DFT results

Al3Pd2Sc3Si [P-62m, #189] was studied in HSE06, where its density of states within about 0.2 eV of the Fermi level equals 0.226 states/eV per atom. Within PBEsol, a (101)-oriented surface of SnVW [I4/mmm, #139] (film 9.4 angstroms in thickness) is found to have a density of states within about 0.2 eV of the Fermi level of 0.954 states/eV per atom. A (110)-oriented surface of AgCoCu4 [P4mm, #99] (film 3.7 angstroms in thickness) was studied in HSE06, where its density of states within about 0.2 eV of the Fermi level equals 0.246 states/eV per atom and its largest spin moment on one atom equals 2.029 μB. Within HISS, Ga3NPSb [Cm] is found to have a density of states within about 0.2 eV of the Fermi level of 0.033 states/eV per atom. A (001)-oriented surface of BaIn6Pt4 [I-42m, #121] (film 10.0 angstroms in thickness) was studied in r2SCAN+D3(BJ)-ATM (remark: doubtful), where its density of states within about 0.2 eV of the Fermi level equals 0.639 states/eV per atom. Within PBEsol, a (110)-oriented surface of CuLaPdY [F-43m, #216] (film 5.0 angstroms in thickness) is found to have a density of states within about 0.2 eV of the Fermi level of 0.987 states/eV per atom. A (110)-oriented surface of AuRu4Sc5 [P4/mmm, #123] (film 4.5 angstroms in thickness) was studied in r2SCAN (remark: doubtful), where its density of states within about 0.2 eV of the Fermi level equals 0.647 states/eV per atom. The (110) surface of MgRh2Si [Fm-3m] (10.5 Å film) was studied in MVS (remark: doubtful), where its density of states within about 0.2 eV of the Fermi level equals 0.312 states/eV per atom. Within MS-PBEl, a (110)-oriented surface of Ca2Pd3 [Cmce, #64] (film 4.7 angstroms in thickness) is found to have a density of states within about 0.2 eV of the Fermi level of 0.289 states/eV per atom. Within PBEsol, a (110)-oriented surface of NbSi4Ti [C2/m, #12] (film 10.2 angstroms in thickness) is found to have a density of states within about 0.2 eV of the Fermi level of 0.471 states/eV per atom. A (001)-oriented surface of Ni8P2Sc [C2/m, #12] (film 13.4 angstroms in thickness) was studied in r2SCAN, where its density of states within about 0.2 eV of the Fermi level equals 0.653 states/eV per atom. Within r2SCAN+D3(BJ)-ATM, a (11-20)-oriented surface of C2Ga2Mo3Ti [P3m1, #156] (film 7.6 angstroms in thickness) is found to have a density of states within about 0.2 eV of the Fermi level of 0.604 states/eV per atom. A (110)-oriented surface of CaInNSr [Cmcm, #63] (film 10.6 angstroms in thickness) was studied in HSE06, where its density of states within about 0.2 eV of the Fermi level equals 0.252 states/eV per atom. AsGeNiZr [P4/nmm, #129] was studied in r2SCAN+rVV10, where its density of states within about 0.2 eV of the Fermi level equals 0.795 states/eV per atom. The (100) surface of YNi2Al2 [I4/mmm] (5.9 Å film) was studied in HSE06, where its density of states within about 0.2 eV of the Fermi level equals 0.457 states/eV per atom. Within HSE06, Ti3V2N4 [C2/m] is found to have a density of states within about 0.2 eV of the Fermi level of 0.170 states/eV per atom.